We ran r2SCAN+rVV10 on Fe₃CoPt₂Ni₆ (space group Pm, no. 6) (remark: doubtful: it includes the strain energy of another functional's geometry) and found that its mixing energy relative to FePtNi₂ and FeCoNi₂ in the Pm structure is 9.811 meV/atom.